Crystal & Theory & Result \\
\hline
W Σ3(112) grain boundary with C at interstitial site 1 (2-fold supercell) & r2SCAN (our DFT code, on a learned potential's structure, mesh ang: 24) & E_seg per defect -1.72 eV \\
Σ13(320) GB in iridium with a substitutional chlorine solute at the expanded site & r2SCAN (our DFT code, on a learned potential's structure, mesh ang: 24, spin orbit: True) & E_seg per defect -3.24 eV \\
a Σ11(332) grain boundary in Mo with O for its roomy atom and S for its tight atom & r2SCAN (VASP, on a learned potential's structure, cutoff ev: 450, grain ang: 14, mesh ang: 45, relaxed ang: 10, semicore: True) & E_seg per defect -1.70 eV \\
S-decorated Mo Σ5(310) grain boundary (one S atom in each of interstitial voids 1 and 3) & DFT-r2SCAN & E_seg per defect -2.45 eV; specific grain-boundary energy -3.15 J m⁻²; excess volume per unit area 1.89 Å \\
a (11-23) grain boundary in Ru with S in hole 2 & r2SCAN (our DFT code, on a learned potential's structure, coarse mesh) & E_seg per defect -2.36 eV \\
2-fold supercell of the Σ11(113) grain boundary in iridium with phosphorus replacing the host atom at the most spacious site & DFT-r2SCAN & E_seg per defect -0.64 eV; excess volume per unit area 0.762 Å \\
a Σ3 twist (110) grain boundary in Cu with its roomy atom taken out & r2SCAN (VASP, on a learned potential's structure, grain ang: 13.5, mesh ang: 32, relaxed ang: 10) & E_seg per defect -0.118 eV; specific grain-boundary energy 1.46 J m⁻² \\
Σ7(123) GB of Ir co-doped with P (interstitial position 2) and C (interstitial position 3) & LDA (VASP, on a learned potential's structure, grain ang: 13, mesh ang: 32, relaxed ang: 9) & E_seg per defect -1.18 eV \\
a Σ9(114) grain boundary in W, second form, with Cl for its roomy atom & DFT-r2SCAN & E_seg per defect -2.54 eV; excess volume per unit area 0.808 Å \\
a Σ3(111) grain boundary in Mo with its tight atom taken out & r2SCAN (VASP, on a learned potential's structure, cutoff ev: 450, mesh ang: 32, semicore: True) & E_seg per defect -3.15 eV; specific grain-boundary energy 2.00 J m⁻² \\
a (10-12) grain boundary in Ru with C in hole 3 and B for its roomy atom, in a 2-fold cell & DFT-r2SCAN & E_seg per defect -0.42 eV; specific grain-boundary energy 0.61 J m⁻²; excess volume per unit area 0.571 Å \\
Ru (101̄4) grain boundary with O at interstitial site 1 & r2SCAN (VASP, on a learned potential's structure, cutoff ev: 450, mesh ang: 32, semicore: True) & E_seg per defect -2.53 eV \\
Σ9(114) boundary in tungsten with oxygen occupying interstice 1 in a simulation cell 2 times the base size & HSE06 (our DFT code, on a learned potential's structure, coarse mesh) & E_seg per defect -2.59 eV; specific grain-boundary energy 1.89 J m⁻² \\
2× Cu Σ5(210) grain-boundary supercell with C inserted interstitially at site 3 & HSE06 (our DFT code, on a learned potential's structure, mesh ang: 24) & E_seg per defect -0.91 eV; specific grain-boundary energy 0.37 J m⁻² \\
Ru (112̄1) grain boundary with C at interstitial site 1 & r2SCAN (VASP, on a learned potential's structure, cutoff ev: 450, grain ang: 14, mesh ang: 32, relaxed ang: 10, semicore: True) & E_seg per defect -0.56 eV; specific grain-boundary energy 0.59 J m⁻² \\
Σ9(221) grain boundary in Cu with C at interstitial sites 1 and 3, O at the loose substitutional site and S at the tight substitutional site & HSE06 (our DFT code, on a learned potential's structure, coarse mesh) & E_seg per defect -0.63 eV; specific grain-boundary energy -1.28 J m⁻² \\
Rh Σ11(113) GB with S substituted at its most open site & PET-MAD (a learned potential, grain ang: 16, relaxed ang: 11) & E_seg per defect -1.05 eV; specific grain-boundary energy -0.98 J m⁻²; excess volume per unit area 1.19 Å \\
Σ5(310) iridium grain boundary (2-fold cell) with sulfur segregated to interstitial site 1 and nitrogen to the spacious substitutional site & PET-MAD (a learned potential) & E_seg per defect -1.19 eV; excess volume per unit area 0.885 Å \\
O-segregated Σ5(310) boundary in Cu (interstitial position 1) & DFT-r2SCAN & E_seg per defect -1.06 eV; specific grain-boundary energy 0.13 J m⁻²; excess volume per unit area 0.730 Å \\
a Σ5 twist (100) grain boundary in Cu with S in hole 2 and S in hole 3 and C for its roomy atom and its tight atom taken out & DFT-r2SCAN & E_seg per defect -0.32 eV; specific grain-boundary energy 0.78 J m⁻²; excess volume per unit area 2.00 Å; specific resistance AR 1.385 fΩ m² \\
a Σ13(510) grain boundary in Mo with C in hole 1 and O for its roomy atom & DFT-r2SCAN & E_seg per defect -1.67 eV; specific grain-boundary energy -0.15 J m⁻²; excess volume per unit area 1.44 Å; specific resistance AR 1.954 fΩ m² \\
co-doped Σ3(112) W grain boundary in a 3-fold cell, with interstice 1 occupied by F, interstice 3 by Si and the tight-site W atom replaced by S & PET-MAD (a learned potential) & E_seg per defect -0.49 eV; excess volume per unit area 1.04 Å \\
a (11-23) grain boundary in Ru with C in hole 2 and its roomy atom taken out and O for its tight atom & PET-MAD (a learned potential, grain ang: 14, relaxed ang: 9) & E_seg per defect -1.05 eV; specific grain-boundary energy 1.10 J m⁻²; excess volume per unit area 1.05 Å \\
a Σ11(113) grain boundary in Co with P for its tight atom & r2SCAN (VASP, cutoff ev: 450, mesh ang: 32) & E_seg per defect -0.22 eV \\
B-segregated Σ5(310) boundary in W (interstitial position 1) & DFT-r2SCAN & E_seg per defect -4.60 eV; specific grain-boundary energy -2.24 J m⁻²; excess volume per unit area 0.452 Å; specific resistance AR 2.209 fΩ m² \\
S-doped Cu Σ17(223) grain boundary (spacious substitutional site) & DFT-r2SCAN & E_seg per defect -0.27 eV; specific grain-boundary energy 0.55 J m⁻²; excess volume per unit area 0.782 Å; specific resistance AR 0.51 fΩ m² \\
a Σ19(331) grain boundary in Rh with F for its roomy atom & r2SCAN (our DFT code, on a learned potential's structure, grain ang: 16, mesh ang: 32, relaxed ang: 11) & E_seg per defect -2.44 eV; specific grain-boundary energy -1.17 J m⁻² \\
a Σ11(113) grain boundary in Mo with C in hole 1 & DFT-r2SCAN & E_seg per defect -2.84 eV; specific grain-boundary energy 0.66 J m⁻²; excess volume per unit area 0.352 Å; specific resistance AR 0.881 fΩ m² \\
Ir Σ11(113) grain boundary with N at interstitial site 1 & DFT-r2SCAN & E_seg per defect -1.21 eV; specific grain-boundary energy -0.98 J m⁻²; excess volume per unit area 0.896 Å \\
a (10-12) grain boundary in Ru with its tight atom taken out & DFT-r2SCAN & E_seg per defect -2.11 eV; specific grain-boundary energy 1.651 J m⁻²; excess volume per unit area 0.324 Å; specific resistance AR 0.489 fΩ m² \\
Mo Σ3(112) grain boundary with O at interstitial site 1 (2-fold supercell) & DFT-r2SCAN & E_seg per defect -1.58 eV; specific grain-boundary energy -0.36 J m⁻²; excess volume per unit area 0.313 Å; specific resistance AR 0.958 fΩ m² \\
Rh Σ11(113) grain boundary with P at interstitial site 1 & r2SCAN (VASP, on a learned potential's structure, cutoff ev: 450, mesh ang: 32, semicore: True) & E_seg per defect -0.92 eV; specific grain-boundary energy -0.75 J m⁻² \\